* the gas-phase reaction vtms → Si(CH2)(CH3)2 + C2H4, vtms: vinyltrimethylsilane, SiC5H12: PBE0-D3(BJ) (remark: not checked against measurements) ΔH_298K of reaction 225.8 kJ mol⁻¹, entropy of reaction at 298 K and 1 bar 150 J/(mol K)
* gas-phase reaction Si(NHEt)(OMe)3 → Si(NH2)(OMe)3 + C2H4: ωB97M-V//PBE0-D3(BJ) (remark: not checked against measurements) ΔH_298K for the reaction 67.3 kJ mol⁻¹, reaction Gibbs free energy at 298 K and 1 bar 18 kJ mol⁻¹, reaction Gibbs free energy at 500 K and 1 bar -18 kJ mol⁻¹, reaction Gibbs free energy at 700 K and 1 bar -54 kJ mol⁻¹
* oxidative addition reaction RhCl(PF3)2 + CH3OH → RhH(CH3O)Cl(PF3)2 in the gas phase: ωB97M-V//ωB97X-D3(BJ) (remark: this method missed its lab check on transition metals' reaction enthalpies; a species has a lower, rearranged form) 298 K reaction enthalpy 21.2 kJ mol⁻¹, molar Gibbs energy change on reaction at 100 °C and a pressure of 1 bar 84.0 kJ mol⁻¹, molar Gibbs energy change on reaction at 200 °C and a pressure of 1 bar 101.0 kJ mol⁻¹, molar Gibbs energy change on reaction at 300 °C and a pressure of 1 bar 117.9 kJ mol⁻¹, molar Gibbs energy change on reaction at 400 °C and a pressure of 1 bar 134.5 kJ mol⁻¹
* gas-phase formation of Al(HCOO)(CH3)2 and H2 from AlH(CH3)2 and HCOOH by protonolysis: CCSD(T)//ωB97X-D3(BJ) 298 K reaction enthalpy -203.3 kJ mol⁻¹
* gas-phase reaction HfCp2Cl2 + Si(O)(OSiH3)2 → Hf(OSi(OSiH3)2(cyclo[CHCHCHCHCH]))CpCl2, second reactant: a molecular model of a silanone, which is an Si=O; surface modeled: silica: PW6B95-D3(BJ)//ωB97X-D3(BJ) (remark: not checked against measurements) 298 K reaction enthalpy -232.7 kJ mol⁻¹
* gas-phase reaction Al(CH3CH2CH2CH2)(CH3)2 → Al(CH3)2 + CH3CH2CH2CH2: ωB97M-V//PBE0-D3(BJ) (remark: not checked against measurements) ΔH_298K of reaction 340.3 kJ mol⁻¹
* gas-phase reaction PH3 + NH3 → PH2(NH2) + H2: ωB97M-V//PBE0-D3(BJ) (remark: not checked against measurements) ΔH_298K for the reaction 38.4 kJ mol⁻¹, reaction Gibbs free energy at 298 K and 1 bar 42 kJ mol⁻¹, reaction Gibbs free energy at 500 K and 1 bar 44 kJ mol⁻¹, reaction Gibbs free energy at 700 K and 1 bar 45 kJ mol⁻¹
* gas-phase reaction Si(OtBu)4 + H2O → Si(OH)(OtBu)3 + tBuOH: PBE0-D3(BJ) (remark: not checked against measurements) ΔH_298K for the reaction 8.2 kJ mol⁻¹, entropy of reaction at 298 K and 1 bar 56 J/(mol K)
* the gas-phase reaction CH3NNH → CH3NN + H: RPBE//PBE0-D3(BJ) (remark: not checked against measurements) ΔH_298K of reaction 248.0 kJ mol⁻¹
* gas-phase reaction Al(CH3CH(CH2)CH3)Cl2 → Al(CH3)Cl2 + CH3CHCH2: ωB97M(2)//PBE0-D3(BJ) (remark: not checked against measurements) ΔH_298K of reaction 82.1 kJ mol⁻¹
* reaction MoCl5(g) + Si2H6(g) → Mo(SiH3)Cl4(g) + SiH3Cl(g): r2SCAN-D4//ωB97X-D3(BJ) (remark: not checked against measurements) 298 K reaction enthalpy -33.1 kJ mol⁻¹
* gas-phase reaction PbEt4 → PbHEt3 + C2H4: ωB97M(2)//PBE0-D3(BJ) (remark: not checked against measurements) ΔH_298K for the reaction 103.2 kJ mol⁻¹
* bimolecular abstraction CuCl + SiCl3 → Cu + SiCl4 in the gas phase: r2SCAN-D4//ωB97X-D3(BJ) (remark: the same calculation in ωB97M-V missed its lab check on transition metals' reaction enthalpies) 298 K reaction enthalpy -79.6 kJ mol⁻¹
* the gas-phase addition MoO2I2 + HCl → MoO(OH)ClI2: CCSD(T)//ωB97X-D3(BJ) (remark: not checked against measurements) 298 K reaction enthalpy 17.9 kJ mol⁻¹
* oxidative addition reaction RuCl2(CO)2 + NH3 → RuH(NH2)Cl2(CO)2 in the gas phase: r2SCAN-D4//ωB97X-D3(BJ) (remark: the same calculation in ωB97M-V missed its lab check on transition metals' reaction enthalpies) 298 K reaction enthalpy 45.3 kJ mol⁻¹
* the gas-phase silylation Ir(MeCp)(chd) + SiH4 → Ir(SiH3)(chd) + MeCpH, MeCpH: 1-methylcyclopentadiene, chd: 1,3-cyclohexadiene: PBE0-D3(BJ)//ωB97X-D3(BJ) (remark: not checked against measurements) 298 K reaction enthalpy 200.2 kJ mol⁻¹
* bimolecular gas-phase exchange InCl3 + AlI3 → InCl2I + AlClI2: PW6B95-D3(BJ)//ωB97X-D3(BJ) (remark: not checked against measurements) 298 K reaction enthalpy -40.5 kJ mol⁻¹
* the gas-phase ligand exchange CuCl + Si2H6 → CuH + SiH3SiH2Cl: PW6B95-D3(BJ)//ωB97X-D3(BJ) (remark: not checked against measurements) 298 K reaction enthalpy 33.9 kJ mol⁻¹
* the gas-phase addition MoO2F2 + SiH2Cl2 → MoO(SiH2ClO)ClF2: CCSD(T)//ωB97X-D3(BJ) (remark: not checked against measurements) 298 K reaction enthalpy -39.3 kJ mol⁻¹
* Al(CH3)3 + SiCl2 → Al(SiCl2CH3)(CH3)2 (insertion, gas phase): PBE0-D3(BJ)//ωB97X-D3(BJ) 298 K reaction enthalpy -171.8 kJ mol⁻¹
* the gas-phase reaction CH3CH(CH3)OH → CH3CHCH2 + H2O: r2SCAN+rVV10//PBE0-D3(BJ) (remark: not checked against measurements) ΔH_298K of reaction 64.6 kJ mol⁻¹
* the gas-phase reaction Pb(OMe)4 → PbH(OMe)3 + HCHO: ωB97M-V//PBE0-D3(BJ) (remark: not checked against measurements) ΔH_298K for the reaction 45.9 kJ mol⁻¹, reaction Gibbs free energy at 298 K and 1 bar 4 kJ mol⁻¹, reaction Gibbs free energy at 500 K and 1 bar -29 kJ mol⁻¹, reaction Gibbs free energy at 700 K and 1 bar -62 kJ mol⁻¹
* gas-phase reaction Pt(CH3)3Cp → Pt(CH3)2 + cyclo[CH(CH3)CHCHCHCH]: PBE0-D3(BJ) (remark: not checked against measurements) ΔH_298K of reaction 141.3 kJ mol⁻¹, entropy of reaction at 298 K and 1 bar 168 J/(mol K)
* gas-phase reaction Si(CH3)3(OC(CF3)(CHC(CF3)(O))) → Hhfac + Si(CH2)(CH3)2, Hhfac: hexafluoroacetylacetone (enol): optB88-vdW//PBE0-D3(BJ) (remark: not checked against measurements) ΔH_298K of reaction 278.5 kJ mol⁻¹